r2SCAN+U run on Rb5Co2F12 (P4/m, no. 83) (remark: the magnetic order is undecided) finished: max. atomic moment = 0.91 μB, saturation magnetization = 0.04 T, min(E_non-FM) − E_FM = 0.0 meV per magnetic atom